Calculated properties

rhombohedral bismuth(III) telluride in #166, Zn interstitial, chemical potentials referenced to the elemental phases by HSE06 (remark: a lower state may be missing; not checked against measurements) => E_form (EF at midgap) -0.14 eV, lowest-formation-energy charge state at midgap 2 e, formation energy in the +2 charge state with the Fermi level at the valence band maximum -1.00 eV
indium(III) antimonide-I, In-site Bi, chemical potentials referenced to the elemental phases by rev-vdW-DF2 with HSE06 band edges (remark: an unsure finite-size correction; a lower state may be missing; not checked against measurements) => E_form (EF at midgap) 1.09 eV, lowest-formation-energy charge state at midgap 1 e
ordered Mg₀.₁₂₅Zn₀.₈₇₅Se in #216, Mg-site Sn, ordered compound, μi set to the pure elements by HSE06 (remark: not checked against measurements) => E_form (EF at midgap) 2.99 eV, lowest-formation-energy charge state at midgap 2 e, formation energy in the +2 charge state with the Fermi level at the valence band maximum 0.50 eV, formation energy in the +1 charge state with the Fermi level at the valence band maximum 1.93 eV, formation energy in the 0 charge state with the Fermi level at the valence band maximum 3.70 eV
MgZn3Se4 in P-43m, interstitial Ag, an ordered alloy, with the pure elements as reservoirs by rev-vdW-DF2 with HSE06 band edges (remark: a lower state may be missing; not checked against measurements) => E_form (EF at midgap) 1.43 eV, lowest-formation-energy charge state at midgap 1 e
stibnite antimony(III) sulfide in #62, S-site As, Wyckoff position 4c, 3-fold coordinated by Sb, mean distance 2.72 Å, elemental reservoirs by HSE06 (remark: not checked against measurements) => E_form (EF at midgap) 1.14 eV, lowest-formation-energy charge state at midgap -1 e, formation energy in the -1 charge state with the Fermi level at the valence band maximum 2.06 eV
luzonite Ga₀.₇₅Al₀.₂₅As, Pt interstitial, ordered compound, μi set to the pure elements by HSE06 (remark: a lower state may be missing; a hybrid suits this metal reservoir poorly; not checked against measurements) => E_form (EF at midgap) 1.42 eV, lowest-formation-energy charge state at midgap 0.00 e, formation energy in the +1 charge state with the Fermi level at the valence band maximum 1.18 eV, formation energy in the 0 charge state with the Fermi level at the valence band maximum 1.42 eV
yttrium aluminum garnet (Y₃Al₅O₁₂), Al-site vanadium, substitutional 16a site bonded to 6 O, mean bond length at the site 1.92 Å, atoms exchanged with the pure elemental phases by r²SCAN with HSE06 band edges (remark: not checked against measurements) => E_form (EF at midgap) 1.69 eV, lowest-formation-energy charge state at midgap 1 e
galena (PbS) in Fm-3m, Co on Pb's site, with the pure elements as reservoirs by r²SCAN+rVV10 with HSE06 band edges (remark: not checked against measurements) => E_form (EF at midgap) 1.42 eV, lowest-formation-energy charge state at midgap 0.00 e
ordered Ga₀.₈₇₅Al₀.₁₂₅As in #216, Al-site Ru, ordered compound, μi set to the pure elements by HSE06 (remark: a hybrid suits this metal reservoir poorly; not checked against measurements) => E_form (EF at midgap) 2.45 eV, lowest-formation-energy charge state at midgap 0.00 e, formation energy in the +1 charge state with the Fermi level at the valence band maximum 1.78 eV, formation energy in the 0 charge state with the Fermi level at the valence band maximum 2.45 eV, formation energy in the -1 charge state with the Fermi level at the valence band maximum 3.77 eV
ordered AlSb₀.₇₅As₀.₂₅ in #215, Al-site Pt, ordered compound, μi set to the pure elements by rev-vdW-DF2 with HSE06 band edges (remark: not checked against measurements) => E_form (EF at midgap) 1.58 eV, lowest-formation-energy charge state at midgap 0.00 e
Al7BN8 in Cm, Ce on B's site, an ordered alloy, with the pure elements as reservoirs by HSE06 (remark: a hybrid suits this metal reservoir poorly; not checked against measurements) => E_form (EF at midgap) -1.59 eV, lowest-formation-energy charge state at midgap 0.00 e, formation energy in the +1 charge state with the Fermi level at the valence band maximum -3.74 eV, formation energy in the 0 charge state with the Fermi level at the valence band maximum -1.59 eV
cubic SrTiO3 in Pm-3m, Er on Ti's site, with the pure elements as reservoirs by rev-vdW-DF2 with HSE06 band edges (remark: the guest's 4f shell is frozen; not checked against measurements) => E_form (EF at midgap) 2.08 eV, lowest-formation-energy charge state at midgap -1 e